Simulation summary

According to DFT-r2SCAN, Pd$_{8}$Al (space group I4/mmm) has an absorption cross section per particle volume (C$_{abs}$/V) for a small sphere immersed in water, 400 to 700 nm of 18 μm²/μm³ and an absorption cross section per particle volume (C$_{abs}$/V) for a small sphere immersed in water, 700 to 1350 nm of 3.4 μm²/μm³.
According to DFT-r2SCAN, ScMnPd$_{2}$ (space group P4/mmm) has an absorption cross section per particle volume (C$_{abs}$/V) for a small sphere immersed in water, 400 to 700 nm of 17 μm²/μm³ and an absorption cross section per particle volume (C$_{abs}$/V) for a small sphere immersed in water, 700 to 1350 nm of 7.2 μm²/μm³.
According to DFT-r2SCAN, Pd$_{12}$Cu$_{3}$Al (space group P4/mmm) has an absorption cross section per particle volume (C$_{abs}$/V) for a small sphere immersed in water, 400 to 700 nm of 17 μm²/μm³ and an absorption cross section per particle volume (C$_{abs}$/V) for a small sphere immersed in water, 700 to 1350 nm of 3.7 μm²/μm³.
At the DFT-r2SCAN level, Pd$_{5}$Te (space group Cmmm) shows an absorption cross section per particle volume (C$_{abs}$/V) for a small sphere immersed in water, 400 to 700 nm of 17 μm²/μm³ and an absorption cross section per particle volume (C$_{abs}$/V) for a small sphere immersed in water, 700 to 1350 nm of 4.2 μm²/μm³.
According to DFT-r2SCAN, LaPd$_{2}$Cu (space group Pnma) has an absorption cross section per particle volume (C$_{abs}$/V) for a small sphere immersed in water, 400 to 700 nm of 14 μm²/μm³ and an absorption cross section per particle volume (C$_{abs}$/V) for a small sphere immersed in water, 700 to 1350 nm of 5.9 μm²/μm³.
According to DFT-r2SCAN, FeIrCuGa (space group F$\bar{4}$3m) has an absorption cross section per particle volume (C$_{abs}$/V) for a small sphere immersed in water, 400 to 700 nm of 14 μm²/μm³ and an absorption cross section per particle volume (C$_{abs}$/V) for a small sphere immersed in water, 700 to 1350 nm of 6.3 μm²/μm³.
At the DFT-r2SCAN level, CaLaPd$_{4}$ (space group F$\bar{4}$3m) shows an absorption cross section per particle volume (C$_{abs}$/V) for a small sphere immersed in water, 400 to 700 nm of 16 μm²/μm³ and an absorption cross section per particle volume (C$_{abs}$/V) for a small sphere immersed in water, 700 to 1350 nm of 4.5 μm²/μm³.
At the DFT-r2SCAN level, SrLa$_{4}$Au$_{5}$ (space group P4/mmm) shows an absorption cross section per particle volume (C$_{abs}$/V) for a small sphere immersed in water, 400 to 700 nm of 36 μm²/μm³ and an absorption cross section per particle volume (C$_{abs}$/V) for a small sphere immersed in water, 700 to 1350 nm of 7.1 μm²/μm³.
According to DFT-r2SCAN, SrAg$_{2}$Al$_{2}$ (space group I4/mmm) has an absorption cross section per particle volume (C$_{abs}$/V) for a small sphere immersed in water, 400 to 700 nm of 31 μm²/μm³ and an absorption cross section per particle volume (C$_{abs}$/V) for a small sphere immersed in water, 700 to 1350 nm of 4.0 μm²/μm³.
According to DFT-r2SCAN, Hf$_{3}$InB (space group Pm$\bar{3}$m) has an absorption cross section per particle volume (C$_{abs}$/V) for a small sphere immersed in water, 400 to 700 nm of 6.6 μm²/μm³ and an absorption cross section per particle volume (C$_{abs}$/V) for a small sphere immersed in water, 700 to 1350 nm of 2.5 μm²/μm³.
At the DFT-r2SCAN level, Li$_{4}$Au$_{5}$ (space group I4/mmm) shows an absorption cross section per particle volume (C$_{abs}$/V) for a small sphere immersed in water, 400 to 700 nm of 27 μm²/μm³ and an absorption cross section per particle volume (C$_{abs}$/V) for a small sphere immersed in water, 700 to 1350 nm of 4.0 μm²/μm³.
At the DFT-r2SCAN level, Pd$_{2}$CuAg (space group P4/mmm) shows an absorption cross section per particle volume (C$_{abs}$/V) for a small sphere immersed in water, 400 to 700 nm of 22 μm²/μm³ and an absorption cross section per particle volume (C$_{abs}$/V) for a small sphere immersed in water, 700 to 1350 nm of 5.4 μm²/μm³.
At the DFT-r2SCAN level, Sr$_{2}$NiPt$_{3}$Ga$_{4}$ (space group P$\bar{4}$m2) shows an absorption cross section per particle volume (C$_{abs}$/V) for a small sphere immersed in water, 400 to 700 nm of 26 μm²/μm³ and an absorption cross section per particle volume (C$_{abs}$/V) for a small sphere immersed in water, 700 to 1350 nm of 5.1 μm²/μm³.
According to DFT-r2SCAN, Rh2PdInB (space group P4/mmm) has an absorption cross section per particle volume (C$_{abs}$/V) for a small sphere immersed in water, 400 to 700 nm of 17 μm²/μm³ and an absorption cross section per particle volume (C$_{abs}$/V) for a small sphere immersed in water, 700 to 1350 nm of 3.7 μm²/μm³.
At the DFT-r2SCAN level, Ti$_{8}$FeRh$_{3}$ (space group P4/mmm) shows an absorption cross section per particle volume (C$_{abs}$/V) for a small sphere immersed in water, 400 to 700 nm of 12 μm²/μm³ and an absorption cross section per particle volume (C$_{abs}$/V) for a small sphere immersed in water, 700 to 1350 nm of 3.9 μm²/μm³.
According to DFT-r2SCAN, Eu$_{2}$Rh$_{5}$B$_{4}$ (space group Fmmm) has an absorption cross section per particle volume (C$_{abs}$/V) for a small sphere immersed in water, 400 to 700 nm of 18 μm²/μm³ and an absorption cross section per particle volume (C$_{abs}$/V) for a small sphere immersed in water, 700 to 1350 nm of 4.5 μm²/μm³.
According to DFT-r2SCAN, Sc$_{2}$NiZn (space group P4/mmm) has an absorption cross section per particle volume (C$_{abs}$/V) for a small sphere immersed in water, 400 to 700 nm of 19 μm²/μm³ and an absorption cross section per particle volume (C$_{abs}$/V) for a small sphere immersed in water, 700 to 1350 nm of 10 μm²/μm³.
According to DFT-r2SCAN, ScNb$_{3}$In$_{2}$C$_{2}$ (space group P3m1) has an absorption cross section per particle volume (C$_{abs}$/V) for a small sphere immersed in water, 400 to 700 nm of 12 μm²/μm³ and an absorption cross section per particle volume (C$_{abs}$/V) for a small sphere immersed in water, 700 to 1350 nm of 4.7 μm²/μm³.
At the DFT-r2SCAN level, PaReAl2 (space group P21/m) shows an absorption cross section per particle volume (C$_{abs}$/V) for a small sphere immersed in water, 400 to 700 nm of 11 μm²/μm³ and an absorption cross section per particle volume (C$_{abs}$/V) for a small sphere immersed in water, 700 to 1350 nm of 3.9 μm²/μm³.
According to DFT-r2SCAN, Pt$_{3}$Ag$_{2}$ (space group R$\bar{3}$m) has an absorption cross section per particle volume (C$_{abs}$/V) for a small sphere immersed in water, 400 to 700 nm of 19 μm²/μm³ and an absorption cross section per particle volume (C$_{abs}$/V) for a small sphere immersed in water, 700 to 1350 nm of 3.1 μm²/μm³.
At the DFT-r2SCAN level, BaRhCuSb$_{2}$ (space group P4/nmm) shows an absorption cross section per particle volume (C$_{abs}$/V) for a small sphere immersed in water, 400 to 700 nm of 22 μm²/μm³ and an absorption cross section per particle volume (C$_{abs}$/V) for a small sphere immersed in water, 700 to 1350 nm of 6.9 μm²/μm³.
According to DFT-r2SCAN, NaBa3Os2O9 (space group P63/mmc) has an absorption cross section per particle volume (C$_{abs}$/V) for a small sphere immersed in water, 400 to 700 nm of 8.5 μm²/μm³ and an absorption cross section per particle volume (C$_{abs}$/V) for a small sphere immersed in water, 700 to 1350 nm of 3.1 μm²/μm³.
According to DFT-r2SCAN, SrMg$_{2}$AuSi (space group I4mm) has an absorption cross section per particle volume (C$_{abs}$/V) for a small sphere immersed in water, 400 to 700 nm of 16 μm²/μm³ and an absorption cross section per particle volume (C$_{abs}$/V) for a small sphere immersed in water, 700 to 1350 nm of 7.6 μm²/μm³.
At the DFT-r2SCAN level, BaScB$_{12}$ (space group Fm$\bar{3}$m) shows an absorption cross section per particle volume (C$_{abs}$/V) for a small sphere immersed in water, 400 to 700 nm of 12 μm²/μm³ and an absorption cross section per particle volume (C$_{abs}$/V) for a small sphere immersed in water, 700 to 1350 nm of 10 μm²/μm³.
According to DFT-r2SCAN, Ti$_{2}$NbAl$_{5}$ (space group I4/mmm) has an absorption cross section per particle volume (C$_{abs}$/V) for a small sphere immersed in water, 400 to 700 nm of 13 μm²/μm³ and an absorption cross section per particle volume (C$_{abs}$/V) for a small sphere immersed in water, 700 to 1350 nm of 5.1 μm²/μm³.
At the DFT-r2SCAN level, LaSc2Al3 (space group P4/mmm) shows an absorption cross section per particle volume (C$_{abs}$/V) for a small sphere immersed in water, 400 to 700 nm of 14 μm²/μm³ and an absorption cross section per particle volume (C$_{abs}$/V) for a small sphere immersed in water, 700 to 1350 nm of 3.6 μm²/μm³.
According to DFT-r2SCAN, Sr2Ga5Al3 (space group P-4m2) has an absorption cross section per particle volume (C$_{abs}$/V) for a small sphere immersed in water, 400 to 700 nm of 9.5 μm²/μm³ and an absorption cross section per particle volume (C$_{abs}$/V) for a small sphere immersed in water, 700 to 1350 nm of 4.6 μm²/μm³.
According to DFT-r2SCAN, Rh$_{2}$HfAl (space group P4/mmm) has an absorption cross section per particle volume (C$_{abs}$/V) for a small sphere immersed in water, 400 to 700 nm of 15 μm²/μm³ and an absorption cross section per particle volume (C$_{abs}$/V) for a small sphere immersed in water, 700 to 1350 nm of 5.9 μm²/μm³.
According to DFT-r2SCAN, Y$_{4}$IrPd$_{3}$ (space group Pmm2) has an absorption cross section per particle volume (C$_{abs}$/V) for a small sphere immersed in water, 400 to 700 nm of 18 μm²/μm³ and an absorption cross section per particle volume (C$_{abs}$/V) for a small sphere immersed in water, 700 to 1350 nm of 6.5 μm²/μm³.
At the DFT-r2SCAN level, Zr$_{4}$ZnAs (space group P4/mcc) shows an absorption cross section per particle volume (C$_{abs}$/V) for a small sphere immersed in water, 400 to 700 nm of 17 μm²/μm³ and an absorption cross section per particle volume (C$_{abs}$/V) for a small sphere immersed in water, 700 to 1350 nm of 5.2 μm²/μm³.
According to DFT-r2SCAN, SrMgPdGa (space group R3m) has an absorption cross section per particle volume (C$_{abs}$/V) for a small sphere immersed in water, 400 to 700 nm of 37 μm²/μm³ and an absorption cross section per particle volume (C$_{abs}$/V) for a small sphere immersed in water, 700 to 1350 nm of 5.8 μm²/μm³.
According to DFT-r2SCAN, ScMg$_{3}$Pd$_{2}$ (space group Pmc2$_{1}$) has an absorption cross section per particle volume (C$_{abs}$/V) for a small sphere immersed in water, 400 to 700 nm of 23 μm²/μm³ and an absorption cross section per particle volume (C$_{abs}$/V) for a small sphere immersed in water, 700 to 1350 nm of 4.1 μm²/μm³.